Computed values

amorphous SiO2 of ordinary density, built by bond switching, reaction Si-O + HCl → Si-Cl + H-O of one molecule with one Si-O bond, at one 1.62 Å bond picked as typical, with the attacked Si bonded to 4 O, and the leaving O to 2 Si at an angle of 127° to the bond; transition-state theory on r2SCAN+rVV10 (remark: not checked against measurements; the glass is a bond-switching model; the highest of 2 saddles; rough, as the saddle's unstable mode wasn't resolved; no tunnelling or back reaction); log10 of the prefactor in s⁻¹ (including the zero-point term, 900 °C): 11.4
amorphous MgSiO3, reaction Si-O + H2 → Si-H + H-O of one molecule with one Si-O bond, at one 1.63 Å bond picked as typical, with the attacked Si bonded to 4 O, and the leaving O to 1 Si and 2 Mg at angles of 117° and 125° to the bond; transition-state theory on r2SCAN+rVV10 (remark: not checked against measurements; a learned potential made the glass; other bonds change too; the highest of 3 saddles; includes the molecule's move from another atom, where it may react more easily; rough, as the saddle's unstable mode wasn't resolved; a higher saddle may lie on the way; no tunnelling or back reaction); log10 of the prefactor in s⁻¹ (including the zero-point term, 25 °C): 13.0; log10 of the prefactor in s⁻¹ (including the zero-point term, 400 °C): 12.9; log10 of the prefactor in s⁻¹ (including the zero-point term, 900 °C): 12.8
GeSe glass, reaction Ge-Se + HF → Ge-F + H-Se of one molecule with one Ge-Se bond, at one 2.4 Å bond picked as typical, with the attacked Ge bonded to 4 Se, and the leaving Se to 2 Ge at an angle of 98° to the bond; transition-state theory on r2SCAN+rVV10 (remark: not checked against measurements; a learned potential made the glass; the highest of 2 saddles; no tunnelling or back reaction); log10 of the prefactor in s⁻¹ (including the zero-point term, 25 °C): 14.1; log10 of the rate constant in s⁻¹ (once the molecule is beside the bond, 400 °C): 3.1; log10 of the rate per bond in s⁻¹ (in equilibrium with the gas at 1 bar, 400 °C): -1.9; log10 of the prefactor in s⁻¹ (including the zero-point term, 400 °C): 13.2; log10 of the rate constant in s⁻¹ (once the molecule is beside the bond, 900 °C): 7.1; log10 of the rate per bond in s⁻¹ (in equilibrium with the gas at 1 bar, 900 °C): 1.6
a-Si:H with 10 at.% H (H<sub>12</sub>Si<sub>108</sub> model), reaction Si-H + HBr → Si-Br + H2 of one molecule with one Si-H bond, at one 1.5 Å bond picked as typical, with the attacked Si bonded to H at 1.50, Si at 2.38, Si at 2.39 and Si at 2.41 Å, and the leaving H to 1 Si; transition-state theory on r2SCAN+rVV10 (remark: not checked against measurements; a learned potential made the glass; no tunnelling or back reaction); log10 of the prefactor in s⁻¹ (including the zero-point term, 25 °C): 13.0; log10 of the rate constant in s⁻¹ (once the molecule is beside the bond, 400 °C): 12.0; log10 of the prefactor in s⁻¹ (including the zero-point term, 400 °C): 13.2; log10 of the rate constant in s⁻¹ (once the molecule is beside the bond, 900 °C): 12.6; log10 of the prefactor in s⁻¹ (including the zero-point term, 900 °C): 13.3
borosilicate glass with a 4:15 molar ratio of boron to silicon (model composition Si<sub>30</sub>B<sub>8</sub>O<sub>72</sub>), reaction Si-O + H2 → Si-H + H-O of one molecule with one Si-O bond, at one 1.62 Å bond picked for a low transition state, with the attacked Si bonded to 4 O, and the leaving O to 1 B and 1 Si at an angle of 136° to the bond; transition-state theory on r2SCAN+rVV10 (remark: not checked against measurements; the glass is a bond-switching model; no tunnelling or back reaction); log10 of the prefactor in s⁻¹ (including the zero-point term, 900 °C): 8.9
H-free a-SiO_xC_y with 9 at.% C (cell composition Si<sub>42</sub>C<sub>10</sub>O<sub>64</sub>), reaction Si-C + H2S → Si-SH + H-C of one molecule with one Si-C bond, at one 1.88 Å bond picked as typical, with the attacked Si bonded to 2 O and 2 C, and the leaving C to 4 Si at angles of 87°, 109° and 139° to the bond; transition-state theory on r2SCAN+rVV10 (remark: not checked against measurements; the glass is a bond-switching model; no tunnelling or back reaction); log10 of the prefactor in s⁻¹ (including the zero-point term, 900 °C): 11.2
GeS<sub>2</sub> glass, reaction S-S + HBr → S-Br + H-S of one molecule with one S-S bond, at one 2.06 Å bond picked as typical, with the attacked S bonded to 2 S, and the leaving S to 1 S and 1 Ge at an angle of 96° to the bond; transition-state theory on r2SCAN+rVV10 (remark: not checked against measurements; a learned potential made the glass; no tunnelling or back reaction); log10 of the prefactor in s⁻¹ (including the zero-point term, 25 °C): 11.7; log10 of the rate constant in s⁻¹ (once the molecule is beside the bond, 400 °C): 0.7; log10 of the rate per bond in s⁻¹ (in equilibrium with the gas at 1 bar, 400 °C): -5.8; log10 of the prefactor in s⁻¹ (including the zero-point term, 400 °C): 11.9; log10 of the rate constant in s⁻¹ (once the molecule is beside the bond, 900 °C): 5.5; log10 of the rate per bond in s⁻¹ (in equilibrium with the gas at 1 bar, 900 °C): -0.9